{"formula": "Pt-Zn-Sn compound Pt3Zn3Sn2", "sg": "Pmm2", "xc": "PBE", "remark": "doubtful: it includes the strain energy of another functional's geometry", "enthalpy of formation [eV per atom]": -0.27}
{"formula": "half-Heusler FeVSb", "case": "fixed NbFeSb cell", "xc": "PBE", "mean NN distance [Å]": 2.580, "average distance from the V site to its 4 nearest neighbors [Å]": 2.580}
{"formula": "HfSiO4", "sg": "F-43m", "case": "+2% biaxial strain in the (001) plane", "xc": "SevenNet-l3i5 (machine-learned potential)", "lowest optical phonon frequency at Γ (imaginary shown as negative) [cm^-1]": 63.33}
{"formula": "hexagonal CdTe", "sg": "P6_3mc", "xc": "PBEsol", "single-crystal elastic constant C13 [GPa]": 28.18, "single-crystal elastic constant C33 [GPa]": 72.26, "single-crystal elastic constant C44 [GPa]": 11.82, "Poisson's ratio (Hill)": 0.349, "longitudinal sound velocity vl (polycrystalline) [km s⁻¹]": 3.214, "polycrystalline transverse sound velocity [km s⁻¹]": 1.548, "experiment": "CdTe (zincblende, F-43m): Poisson's ratio = 0.41, longitudinal speed of sound = 3.4 km/s (300 K), transverse speed of sound = 1.7 km/s (300 K)"}
{"formula": "KAsCO", "sg": "R3m", "xc": "LDA", "calculated min. direct gap [eV]": 2.849}
{"formula": "Hf3CN2", "sg": "P2/m", "case": "under biaxial strain of +3% in the (100) plane, other dimensions fixed", "xc": "PBEsol", "DOS near EF (about ±0.4 eV) [states/eV per atom]": 0.268, "energy difference ΔE with respect to the unstrained lattice [meV atom⁻¹]": 40.90, "mean biaxial stress (tension positive) [GPa]": 17.64}
{"formula": "Ca-Ni compound CaNi5", "sg": "P6/mmm", "xc": "CHGNet 0.3.0 (machine-learned potential)", "bulk modulus [GPa]": 134}
{"formula": "GaAlAsSb", "sg": "R3m", "xc": "PBE", "single-crystal elastic constant C33 [GPa]": 112.9, "single-crystal elastic constant C44 [GPa]": 29.71, "Poisson's ratio (Hill)": 0.242, "Vickers hardness HV from an empirical formula [GPa]": 5.139, "longitudinal sound velocity vl (polycrystalline) [km s⁻¹]": 4.680, "polycrystalline transverse sound velocity [km s⁻¹]": 2.730}